Computed values

AsSF [P21/m, No. 11]
functional: r²SCAN+rVV10
hull distance: 54 meV atom⁻¹
crystal binding energy relative to isolated atoms: 3.40 eV per atom
ρ: 3.38 g/cm³